DFT results

With vdW-DF3-opt1, we obtain for the V(Pd)⁰ defect (next to 8 Pd and 4 Ta) in TaPd6Bi [P4/mmm, #123] (32-atom host supercell) a mean density of states in a window of roughly ±0.4 eV centred on EF of 0.568 states/eV per atom. Calculations on Zr2Co2Al [Immm, #71] with AM05 yield a mean density of states in a window of roughly ±0.4 eV centred on EF of 0.929 states/eV per atom. Calculations on Ta6V7 [R-3m, #166] with PET-OMat-S (machine-learned potential) yield a polycrystalline shear modulus in the Voigt-Reuss-Hill approximation of 52.70 GPa, a Hill-averaged Young's modulus of 144.2 GPa, a C11 of 246.2 GPa, a C12 of 147.9 GPa, a C13 of 144.5 GPa and a C33 of 274.9 GPa. With r2SCAN+D3(BJ), we obtain for a two-dimensional crystal of ZrSnTe4 [Cmc21, #36] (N = 2 layers) a cleaving energy of 0.38 J/m2. With r2SCAN+rVV10, we obtain for the (001) surface of MgHf2S4 [C2/m, #12] (slab thickness = 16.4 Å) a mean density of states in a window of roughly ±0.2 eV centred on EF of 0.261 states/eV per atom. Calculations on Ca2ZrO4 [Pbam] with WC yield a me* of 0.91 m_0. With rev-vdW-DF2, we obtain for MnNiSe4 [C2/m] a ΔHf of -0.36 eV per atom. Calculations on the (100) surface of CoNiSi2 [P21, #4] (slab thickness = 13.2 Å) with DFT (LDA) yield a WF of 5.07 eV. With DFT-PBEsol, we obtain for the (110) surface of K2LiInAs2 [Cmce, #64] (slab thickness = 9.9 Å) an EA of 2.86 eV. Calculations on NiAs-type ScTe with WC yield a mean density of states in a window of roughly ±0.4 eV centred on EF of 0.825 states/eV per atom. Calculations on a two-dimensional crystal of SnGeSb4Te8 [C2/m, #12] (1 layer thick) with DFT-r2SCAN (remark: doubtful: it includes the strain energy of another functional's geometry) yield a ΔHf of -0.12 eV per atom. With DFT-PBEsol, we obtain for Pb8Se3Te5 [Pmm2] a calculated max. energy gap near EF of 0.291 eV and a calculated energy of the lowest unoccupied state relative to the highest occupied state of 0.291 eV.